Computed values

The (110) surface of Zr2MnCu [P4/mmm] (6.8 Å film) was studied in DFT-PBEsol, where its WF equals 4.10 eV.
the Ta2WMo2 (010) surface [Fmm2, orthorhombic] (4.6 Å slab) was studied in r2SCAN+SOC, where its WF equals 4.65 eV.
Within rVV10, a nanosheet of MnCoO4 [C2/m, monoclinic] (1 ML) is found to have a WF of 7.94 eV.
Within DFT-PBEsol, the (010) surface of Ni3AgSn2Sb [Cm] (10.3 Å film) is found to have a WF of 4.60 eV.
Within DFT-PBEsol, a (10-10)-oriented film of Sc3Ru2NiSn3 (≈13-Å-thick layer, indices in the ordered crystal's lattice basis) is found to have a WF of 3.98 eV.
The (100) surface of FeCoPd2 [I4/mmm] (5.6 Å film) was studied in DFT-HSE06 (remark: doubtful: the cells may be in different spin or electronic states, so their differences needn't come from the stated change), where its WF equals 4.45 eV.
The (100) surface of Mg2Rh3In [Cmmm] (11.0 Å film) was studied in DFT (LDA), where its WF equals 4.66 eV.
Within r2SCAN+rVV10, the ZrAgAl (11-20) surface [P63/mmc, hexagonal] (6.8 Å slab) is found to have a WF of 4.52 eV.
Within DFT-r2SCAN, a (100)-oriented film of V2Al3 (thickness ≈ 9 Å, indexed as {310} in the underlying cubic cell, Ga substituted for the outermost Al) is found to have a WF of 3.94 eV.
Within DFT-PBEsol, the (110) surface of HfTiGe4 [C2/m] (8.9 Å film) is found to have a WF of 4.36 eV.
Within optB88-vdW, the BaRh2In (10-10) surface [P63/mmc, hexagonal] (8.0 Å slab) is found to have a WF of 2.70 eV.
A (001) film of Co2Ni (about 10 Å thick ({100} on the underlying cubic axes), with Rh for the outermost Co) was studied in DFT-r2SCAN, where its WF equals 4.85 eV.
Within DFT (LDA), a (100)-oriented film of Rh2Ge (slab thickness of about 11 Å) is found to have a WF of 4.85 eV.
The (110) surface of LaNiBi [F-43m] (11.7 Å film) was studied in BLYP, where its WF equals 3.13 eV.
A (10-10)-oriented film of Sc3Ga (t ≈ 11 Å, outermost Sc atoms replaced with Ti) was studied in DFT-r2SCAN (remark: doubtful), where its WF equals 3.62 eV.
Within DFT-r2SCAN, the (010) surface of TiTa2Mo [Immm] (9.2 Å film) is found to have a WF of 4.74 eV.
the Sc2MnRh3 (010) surface [Cmmm, orthorhombic] (6.6 Å slab) was studied in DFT-r2SCAN, where its WF equals 4.18 eV.
the FeCo2Ni (11-20) surface [R3m, rhombohedral] (3.7 Å slab) was studied in DFT-r2SCAN, where its WF equals 4.08 eV.
the Ti2Te (100) surface [I4/mmm, tetragonal] (8.7 Å slab) was studied in r2SCAN+SOC, where its WF equals 3.61 eV.
the ZrTaAlC (10-10) surface [P63mc, hexagonal] (8.2 Å slab) was studied in DFT-r2SCAN, where its WF equals 4.03 eV.
the SrMgGe3 (110) surface [Cmcm, orthorhombic] (8.5 Å slab) was studied in optB88-vdW, where its WF equals 2.55 eV.
Within DFT-PBEsol, a (001)-oriented film of TaPt2 (approximately 8 Å in thickness, {11-20}-oriented in the parent hexagonal frame, niobium in place of the outermost tantalum) is found to have a WF of 4.19 eV.
Within LDA+SOC, the Mg4Co (001) surface [C2/c, monoclinic] (11.7 Å slab) (remark: doubtful) is found to have a WF of 3.42 eV.
The (11-20) surface of TiVC [R3m] (4.5 Å film) was studied in DFT-PBEsol, where its WF equals 3.38 eV.